First-principles data

When cubic Mn6Ga2CN in Fm-3m is calculated with r²SCAN, the number of 3d electrons per manganese atom in filled states is 5.6, the centroid of the occupied Mn 3d PDOS (EF = 0) is -3.19 eV, the number of 4s electrons per gallium atom in filled states is 1.4, the centroid of the occupied Ga 4s PDOS (EF = 0) is -7.64 eV, the number of 4p electrons per gallium atom in filled states is 2.7 and the centroid of the occupied Ga 4p PDOS (EF = 0) is -3.50 eV.
When orthorhombic Li2Co(PO4)F in Pnma is calculated with r²SCAN+U, the number of 2p electrons per fluorine atom in filled states is 5.8 and the fluorine 2p band centre (filled states only, valence band top at zero) is -3.86 eV.
We ran r²SCAN+rVV10 on rhombohedral Ba3P2S8 (barium orthothiophosphate) in R-3m and found that its number of 5p electrons per barium atom in filled states is 6.0, its barium 5p band centre (filled states only, valence band top at zero) is -12.23 eV, its number of 3p electrons per phosphorus atom in filled states is 2.8, its number of 3p electrons per sulfur atom in filled states is 4.9 and its sulfur 3p band centre (filled states only, valence band top at zero) is -2.12 eV.
We ran r²SCAN on orthorhombic MgInSn2 in Cmcm and found that its number of 5p electrons per tin atom in filled states is 2.7 and its centroid of the occupied Sn 5p PDOS (EF = 0) is -2.86 eV.
When monoclinic Ca4Au5Si2 in P2/m is calculated with r²SCAN, the number of 5d electrons per gold atom in filled states is 9.8, the centroid of the occupied Au 5d PDOS (EF = 0) is -4.79 eV, the number of 3p electrons per silicon atom in filled states is 3.5 and the centroid of the occupied Si 3p PDOS (EF = 0) is -3.03 eV.
We ran r²SCAN on ThOs2B2 in Fddd and found that its number of 6d electrons per thorium atom in filled states is 2.5, its centroid of the occupied Th 6d PDOS (EF = 0) is -3.30 eV, its number of 5f electrons per thorium atom in filled states is 0.6, its centroid of the occupied Th 5f PDOS (EF = 0) is -2.12 eV, its number of 5d electrons per osmium atom in filled states is 6.9 and its centroid of the occupied Os 5d PDOS (EF = 0) is -3.32 eV.
When Sc2IrPt3Si4 in P-4m2 is calculated with r²SCAN, the number of 3p electrons per silicon atom in filled states is 2.9 and the centroid of the occupied Si 3p PDOS (EF = 0) is -4.65 eV.
We ran r²SCAN+rVV10 on orthorhombic NaAg2Cl5 in Cmcm and found that its number of 4d electrons per silver atom in filled states is 9.5, its silver 4d band centre (filled states only, valence band top at zero) is -3.27 eV, its number of 3p electrons per chlorine atom in filled states is 5.5 and its chlorine 3p band centre (filled states only, valence band top at zero) is -2.45 eV.
We ran r²SCAN+rVV10 on trigonal MgCdSeS in P3m1 and found that its number of 4d electrons per cadmium atom in filled states is 10, its cadmium 4d band centre (filled states only, valence band top at zero) is -7.76 eV, its number of 4p electrons per selenium atom in filled states is 5.3, its selenium 4p band centre (filled states only, valence band top at zero) is -1.92 eV, its number of 3p electrons per sulfur atom in filled states is 5.4 and its sulfur 3p band centre (filled states only, valence band top at zero) is -2.46 eV.
We ran r²SCAN on orthorhombic Mn2GaB2 in Cmmm and found that its number of 3d electrons per manganese atom in filled states is 5.8, its centroid of the occupied Mn 3d PDOS (EF = 0) is -2.71 eV, its number of 4s electrons per gallium atom in filled states is 1.0, its centroid of the occupied Ga 4s PDOS (EF = 0) is -8.10 eV, its number of 4p electrons per gallium atom in filled states is 2.3 and its centroid of the occupied Ga 4p PDOS (EF = 0) is -4.51 eV.
When monoclinic FrSb2 in C2/m is calculated with r²SCAN+rVV10, the number of 5s electrons per antimony atom in filled states is 1.8, the antimony 5s band centre (filled states only, valence band top at zero) is -9.06 eV, the number of 5p electrons per antimony atom in filled states is 3.5 and the antimony 5p band centre (filled states only, valence band top at zero) is -2.43 eV.
We ran r²SCAN on orthorhombic Ti5Bi in Cmmm and found that its number of 3d electrons per titanium atom in filled states is 3.0, its centroid of the occupied Ti 3d PDOS (EF = 0) is -1.35 eV, its number of 6s electrons per bismuth atom in filled states is 1.6, its centroid of the occupied Bi 6s PDOS (EF = 0) is -12.12 eV, its number of 6p electrons per bismuth atom in filled states is 3.9 and its centroid of the occupied Bi 6p PDOS (EF = 0) is -3.93 eV.
We ran r²SCAN on monoclinic ScPtGaGe in C2/m and found that its number of 3d electrons per scandium atom in filled states is 1.9, its centroid of the occupied Sc 3d PDOS (EF = 0) is -2.62 eV, its number of 5d electrons per platinum atom in filled states is 8.9, its centroid of the occupied Pt 5d PDOS (EF = 0) is -4.52 eV, its number of 4s electrons per gallium atom in filled states is 1.1 and its centroid of the occupied Ga 4s PDOS (EF = 0) is -7.55 eV.
When orthorhombic MnNiRh3 in Pnma is calculated with r²SCAN, the number of 3d electrons per manganese atom in filled states is 5.5, the centroid of the occupied Mn 3d PDOS (EF = 0) is -2.89 eV, the number of 3d electrons per nickel atom in filled states is 8.7, the centroid of the occupied Ni 3d PDOS (EF = 0) is -1.97 eV, the number of 4d electrons per rhodium atom in filled states is 8.3 and the centroid of the occupied Rh 4d PDOS (EF = 0) is -2.89 eV.
We ran r²SCAN+U on triclinic K2UO2(C2O4)(SO4)·3H2O in P-1 and found that its number of 2p electrons per oxygen atom in filled states is 4.8 and its oxygen 2p band centre (filled states only, valence band top at zero) is -3.17 eV.
When triclinic C7H14F3O3STe2 in P-1 is calculated with r²SCAN+rVV10, the number of 2p electrons per fluorine atom in filled states is 5.1 and the fluorine 2p band centre (filled states only, valence band top at zero) is -7.01 eV.
When monoclinic C10H12As2Cl4O2S2 in P2_1/c is calculated with r²SCAN+rVV10, the number of 2p electrons per carbon atom in filled states is 2.8, the carbon 2p band centre (filled states only, valence band top at zero) is -5.46 eV, the number of 1s electrons per hydrogen atom in filled states is 0.7, the hydrogen 1s band centre (filled states only, valence band top at zero) is -5.75 eV, the number of 4s electrons per arsenic atom in filled states is 1.8 and the arsenic 4s band centre (filled states only, valence band top at zero) is -10.33 eV.
We ran r²SCAN on tetragonal Sc5Co2As in I4/mcm and found that its number of 4p electrons per arsenic atom in filled states is 4.1 and its centroid of the occupied As 4p PDOS (EF = 0) is -3.65 eV.
We ran r²SCAN+rVV10 on trigonal Mo2TeSe2S in P3m1 and found that its number of 4p electrons per selenium atom in filled states is 4.2, its centroid of the occupied Se 4p PDOS (EF = 0) is -3.83 eV, its number of 3p electrons per sulfur atom in filled states is 4.3 and its centroid of the occupied S 3p PDOS (EF = 0) is -4.37 eV.
When tetragonal CaTiIr2Ge in I-4m2 is calculated with r²SCAN, the number of 3d electrons per titanium atom in filled states is 2.8, the centroid of the occupied Ti 3d PDOS (EF = 0) is -2.55 eV, the number of 5d electrons per iridium atom in filled states is 8.2, the centroid of the occupied Ir 5d PDOS (EF = 0) is -3.12 eV, the number of 4s electrons per germanium atom in filled states is 1.5 and the centroid of the occupied Ge 4s PDOS (EF = 0) is -9.56 eV.
When MnPtAuZn in I-4m2 is calculated with r²SCAN, the number of 3d electrons per manganese atom in filled states is 5.5, the centroid of the occupied Mn 3d PDOS (EF = 0) is -3.45 eV, the number of 5d electrons per platinum atom in filled states is 9.3, the centroid of the occupied Pt 5d PDOS (EF = 0) is -3.49 eV, the number of 5d electrons per gold atom in filled states is 9.7 and the centroid of the occupied Au 5d PDOS (EF = 0) is -5.39 eV.
When hexagonal Rb3GdSi2O7 in P6_3/mmc is calculated with r²SCAN, the number of 3p electrons per silicon atom in filled states is 0.9, the silicon 3p band centre (filled states only, valence band top at zero) is -3.74 eV, the number of 2p electrons per oxygen atom in filled states is 5.2 and the oxygen 2p band centre (filled states only, valence band top at zero) is -2.01 eV.
When orthorhombic CaBiO(CO3)F in Pcca is calculated with r²SCAN, the number of 6s electrons per bismuth atom in filled states is 1.8, the bismuth 6s band centre (filled states only, valence band top at zero) is -8.63 eV, the number of 6p electrons per bismuth atom in filled states is 1.3, the bismuth 6p band centre (filled states only, valence band top at zero) is -3.75 eV, the number of 2p electrons per carbon atom in filled states is 1.4 and the carbon 2p band centre (filled states only, valence band top at zero) is -5.94 eV.
When monoclinic Ba5PdAu in C2/c is calculated with r²SCAN, the number of 5p electrons per barium atom in filled states is 6.0, the centroid of the occupied Ba 5p PDOS (EF = 0) is -14.62 eV, the number of 4d electrons per palladium atom in filled states is 9.7, the centroid of the occupied Pd 4d PDOS (EF = 0) is -3.13 eV, the number of 5d electrons per gold atom in filled states is 9.8 and the centroid of the occupied Au 5d PDOS (EF = 0) is -4.66 eV.